crystal; symmetry; system; functional; volume [Å³/atom]
InVSe4 (indium vanadium selenide); P21/c, no. 14; uniaxial strain ε = -1% along [010]; DFT (PBEsol); 21
Na5Mn7O16 (sodium manganese oxide); P2/m, no. 10; -; PBE+U; 12
TaNbWC3 (tantalum niobium tungsten carbide); P3m1, no. 156; under biaxial strain of -1.5% in the (0001) plane; PET-OMat-S (machine-learned potential); 11
Cr4CN3; Cmmm, no. 65; -; DFT-LDA; 8